Q: What does LAK on r2SCAN geometries give for an O atom (bonded to 1 In and 3 Zn at 1.99 to 2.15 Å) in low-density amorphous InGaZnO$_4$ (5.53 g/cm³) (defect-free, melt-quenched sample 5) (remark: such values missed their lab check; a learned potential made the glass)?
A: The C_Q(¹⁷O) is -2.19 MHz.